Q: What does r²SCAN on r²SCAN+rVV10 geometries give for a surface C atom (bonded to 3 H, and to C of the adsorbate; 2.2 Å above the adsorbate-free surface's top heavy atom) beside reacted hexafluorobutadiene (split into C5H3F5 (with CH3 from the slab, with no bond to the surface) and F (on Si)) on CH3-terminated amorphous SiO2 (4.1 Si-CH3 nm⁻²) (adsorbed at an areal density of 0.69/nm²) (remark: one small patch, and a learned potential made the glass; other products may be lower)?
A: The Bader charge of C (ground state) is 0.10 e and the Bader charge of C (with the core hole, counting its charge) is -1.09 e.

Q: What does harmonic transition-state theory on RPBE//rev-vdW-DF2 give for the surface reaction Co(PF3)4_ads → Co(PF3)3_ads + PF3_ads on CoSi2(111), Si termination (remark: the saddle is mainly another motion than the bond's breaking)?
A: The log10 of the backward rate constant in s⁻¹ (300 °C, per site at unit coverages) is -9.4.

Q: What does a mean-field microkinetic model on RPBE//rev-vdW-DF2 (worse than guessing on published processes) give for thermal ALD of NiSi on Ni/Si-terminated NiSi(111) from NiCp2, then SiH2I2 (doses: 10 Pa for 2 s then 100 Pa for 10 s, with 5 s purges) (remark: this model missed its lab check; the model has no sink for the precursor's carbon, so any that stays limits growth; some by-products' volatility is assumed; no growth of NiSi; that may be false, as this functional puts deposition too far uphill; not yet steady)?
A: The net Ni growth per cycle (100 °C) is 0.00 atoms/nm², the net Si growth per cycle (100 °C) is 0.00 atoms/nm², the net Ni growth per cycle (300 °C) is 0.0060 atoms/nm², the net Si growth per cycle (300 °C) is 0.0075 atoms/nm², the net Ni growth per cycle (400 °C) is 0.00 atoms/nm² and the net Si growth per cycle (400 °C) is 0.044 atoms/nm².

Task: estimate the r²SCAN+rVV10 result for a slab model of the monoclinic HfO2 (100) surface (P21/c, free-standing, 6 cation layers) (-3% equibiaxial strain, adsorbate-free) (remark: not checked against measurements).
Answer: effective coordination number in cation layer 1 (counted from the surface, mean of both faces) 5.5, effective coordination number in cation layer 2 (counted from the surface, mean of both faces) 6.8 and effective coordination number in cation layer 3 (counted from the surface, mean of both faces) 6.8

Q: What does HSE06+rVV10 on r²SCAN+rVV10 geometries give for one Pd atom on free-standing monolayer 1H-WSe2 with one W vacancy (where it lands from above, in a periodic sheet of 80 atoms)?
A: The highest filled level relative to the vacuum (on the atom's side) is -5.21 eV and the lowest empty level relative to the vacuum (on the atom's side) is -4.22 eV.

Task: estimate the GGA-PBEsol result for Ru at the Σ13 (431)[-111] symmetric tilt grain boundary in fcc Cu (one solute atom per 0.98 nm²) (remark: the same calculation in r2SCAN missed its lab check).
Answer: segregation energy from a substitutional site in bulk Cu (negative if bound) (most stable site) -0.12 eV

Task: estimate the r²SCAN+rVV10 result for tetragonal (P42/nmc) HfO2 co-doped with Y on 12.5% and Si on 6.25% of the cation sites, with compensating vacancies on 3.12% of the O sites (fully relaxed, single Hf26Y4Si2O62 SQS) (remark: the tetragonal cell is distorted, and is tetragonal only on average; the cell is held, and may deform if free).
Answer: mean Born effective charge of Y 3.92 e, mean Born effective charge of Hf 5.18 e, mean Born effective charge of Si 3.61 e and mean Born effective charge of O -2.54 e

Task: estimate the r²SCAN with semicore states result for an In atom (bonded to 5 O at 2.05 to 2.31 Å) in a-InGaZnO4 model prepared by cooling at 3 K/ps (sample 1, generated by quenching, no defect introduced) (remark: such values missed their lab check, which had only other elements; a learned potential made the glass; the sign means little, as η is near 1).
Answer: quadrupole coupling C_Q of ¹¹⁵In 295 MHz

Q: What does GGA-PBEsol give for polar o-HfO2 co-doped with cation-site Gd (3.12%) and anion-site F (1.56%) (stress-free, one Hf31GdO63F SQS, monodomain, 1 = long axis, 3 = polarization direction with fluorite as the nonpolar reference) (remark: not checked against measurements)?
A: The elastic constant C11 is 383 GPa, the elastic constant C22 is 393 GPa, the elastic constant C33 is 383 GPa, the elastic constant C23 is 131 GPa, the elastic constant C13 is 117 GPa and the elastic constant C12 is 151 GPa.

Task: estimate the r²SCAN+rVV10 result for layered hexagonal (held flat) AlN with Mg on 33.3% of the cation sites and Ta on 16.7% of the cation sites (stress-free, one quasi-random Al24Mg16Ta8N48 cell) (remark: not checked against measurements).
Answer: lattice constant a 3.448 Å and lattice constant c 4.237 Å

Task: estimate the PBE0-D3(BJ)//ωB97X-D3(BJ) result for the gas-phase dissociative ionization e⁻ + RhCp(CO)(NCMe) → RhCp(NCMe) + CO⁺ + 2 e⁻ (NCMe: acetonitrile) (remark: not checked against measurements).
Answer: thermochemical threshold energy at 0 K 16.24 eV

Q: What does ωB97M-V//ωB97X-D3(BJ) give for gaseous Ru(CO)3(PH3) (name: tricarbonyl(phosphine)ruthenium)?
A: The root-mean-square radius of the extra electron's orbital in the relaxed anion is 1.9 Å.

Task: estimate the BEEF-vdW on rescaled rev-vdW-DF2 geometries result for Mg substituting for one Sc atom at a depth of 4.9 Å in Al/Sc-terminated Al3Sc(111) (remark: the same calculation in rev-vdW-DF2 missed its lab check on pure metals).
Answer: substitution energy (Mg taken from solid Mg, Sc returned to solid Sc) 2.14 eV

Q: What does DFT-LDA give for Pca2_1 HfO2 with 12.5 cat.% Al filling consecutive cation layers one by one along the a axis and compensating V_O on 3.12% of O sites (Hf28Al4O62 cell relaxed to zero stress, spatially uniform P reversal passing through the tetragonal configuration) (remark: not checked against measurements; the tetragonal structure is distorted)?
A: The switching barrier is 55.5 meV per formula unit, the energy of the reversed state relative to the start, with the dopants left in place is 14.6 meV per formula unit and the spontaneous polarization (half the charge switched along c) is 41.6 μC/cm².

Task: estimate the rev-vdW-DF2//r²SCAN+rVV10 result for the reaction O-H* + Ru(chd)(CO)3 → O-Ru(CO)3(chd·H)* (Ru(chd)(CO)3 = tricarbonyl(1,3-cyclohexadiene)ruthenium) on TiN(111), with a full layer of O in the places of the next N, and H on one O in three (0.93 nm² cell) (remark: not checked against measurements).
Answer: reaction energy (from the separated reactants to the adsorbed products) -0.37 eV

Task: estimate the rev-vdW-DF2//r²SCAN+rVV10 result for tetraisopropoxohafnium adsorbed on amorphous TiO2 surface bearing 4.1 OH groups per nm² (1.46 nm² periodic slab model) (remark: not checked against measurements; one patch of a glass that a learned potential made).
Answer: molecular adsorption energy (negative if bound) -2.46 eV

Q: What does DD-PBE0 on HSE06 geometries give for the point defect C_Si in beta-silicon nitride (charge -3, spin 1/2, about C1 symmetry, nucleus: C with 2 N at 1.45 Å and 1 Si at 1.94 Å, part of the defect and with the most spin) (remark: this charge is never the stable one)?
A: The isotropic ¹³C hyperfine coupling a is 200 MHz, the axial ¹³C hyperfine coupling b (A∥ = a + 2b) is 75.7 MHz and the net spin on the atom (in its Voronoi cell) is 0.694 electrons.

Task: estimate the B2GP-PLYP-D3(BJ)//ωB97X-D3(BJ) result for the gas-phase DEA reaction SOI2 + e⁻ → SOI + I⁻ (remark: not checked against measurements).
Answer: thermochemical threshold energy at 0 K -1.86 eV

Q: What does B2GP-PLYP-D3(BJ)//ωB97X-D3(BJ) give for gaseous SiH3SiH (name: silylsilylene)?
A: The vertical ionization energy is 8.70 eV and the adiabatic ionization energy is 8.12 eV.

Q: What does ωB97X-D3(BJ) give for gaseous GaCl3(CO)⁺ (doublet, cation of: carbonyltrichlorogallium)?
A: The Hirshfeld charge on the Ga atom is 0.55 e, the least positive Hirshfeld charge on one Cl atom is -0.06 e, the most positive Hirshfeld charge on one Cl atom is 0.10 e, the Hirshfeld charge on the carbonyl ligand is 0.31 e, the Hirshfeld spin population on the Ga atom is 0.01 and the lowest Hirshfeld spin population on one Cl atom is 0.00.

Q: What does CCSD(T)//ωB97X-D3(BJ) give for gaseous AuCl(N2) (name: chloro(dinitrogen)gold) (remark: not checked against measurements)?
A: The vertical ionization energy is 10.16 eV, the adiabatic ionization energy is 10.15 eV, the vertical electron affinity is -0.02 eV, the adiabatic electron affinity (the anion is in loosely held pieces) is 1.04 eV and the anion vertical detachment energy (the anion is in loosely held pieces) is 2.44 eV.

Task: estimate the ωB97M-V//ωB97X-D3(BJ) result for the gas-phase dissociative electron attachment e⁻ + GeMe2(vinyl) → GeMe(vinyl) + CH3⁻ (remark: not checked against measurements).
Answer: thermochemical threshold energy at 0 K 1.89 eV

Task: estimate the rev-vdW-DF2 result for the reaction 2 Ni(Me-amd)2(g) + SiH4(g) → Ni2Si(s) + 2 HMe-amd(g) + 2 CH3NCCH2(g) + 2 CH2NH(g) + 2 H2(g) (HMe-amd: N,N'-dimethylacetamidine, Me-amd: N,N'-dimethylacetamidinate) (remark: this method missed its lab check, putting depositions too far uphill).
Answer: electronic reaction energy 1.41 eV, reaction free energy with each gas at 1 bar (200 °C) -2.57 eV, reaction free energy with each gas at 1 bar (300 °C) -3.32 eV and reaction free energy with each gas at 1 bar (400 °C) -4.08 eV

Q: What does r²SCAN give for Sc on Hf's site next to interstitial H in HfZrO4 in Pc (polar orthorhombic phase, Hf and Zr in alternate (001) planes, charge -2, C1 symmetry, atom: the defect's H, with 1 Zr, 1 Hf and 5 O as neighbours)?
A: The single-atom (Einstein) wavenumber (stiffest axis, with all other atoms held) is 1531 cm-1, the single-atom (Einstein) wavenumber (middle axis, with all other atoms held) is 1311 cm-1 and the single-atom (Einstein) wavenumber (softest axis, with all other atoms held) is 1047 cm-1.